Simulation summary

reaction Mo(N(CH3)2)4* → Mo(N(CH3)2)3* + N(CH3)2* on Mo/N-terminated β-Mo2N(001) / rev-vdW-DF2 / Mo-N distance in the transition state (breaking bond): 2.69 Å / magnitude of the transition state's imaginary frequency (rigid slab): 61 cm-1 / net Bader charge on the adsorbate in the transition state: -0.87 e / zero-point correction to the forward barrier: -0.04 eV